First-principles data

ωB97M-V/SMD//B3LYP-D4 with no outer waters predicts that [Ce(C₂H₅O₇P₂)(OH)(H₂O)₅]- in aqueous media (square antiprismatic, doublet, ligand bound by 2 phosphoryl O, protonated at alcohol O and phosphoryl O; ligand, in any protonation state: 1-hydroxyethane-1,1-diphosphonate) has a lowest Wiberg bond order from Ce to the ligand's phosphoryl O of 0.49, a highest Wiberg bond order from Ce to the ligand's phosphoryl O of 0.52, a cerium–hydroxo Wiberg bond order (WBO) of 0.55, a Ce–Ow Wiberg bond index (min) of 0.15 and a WBI_max(Ce–OH₂) of 0.29.